Simulation summary

formula, symmetry, case, functional, remark, result
BaGeO₃ (barium metagermanate), P6₃mc, -, DFT-LDA, doubtful: it includes the strain energy of another functional's geometry, total-energy difference E − E_P63/mmc -2.60 meV/atom
YScO₃ (yttrium orthoscandate), P2/m, "(001) biaxial strain, ε = -1%", PET-OMAD-S+D3(BJ) (machine-learned potential), -, mean atomic volume 11.8 Å³/atom
Ge₄As₂BrI, Cm, -, DFT (PBE), -, formation energy -0.07 eV/atom
TaNbS5, Amm2, at 6 GPa, DFT (PBE), -, lattice parameter a 4.693 Å; cell length b 4.818 Å; c 14.22 Å; volumetric mass density 4.484 g/cm³; mean nearest-neighbour (NN) spacing 2.350 Å; minimum distance from S to its nearest neighbors 2.307 Å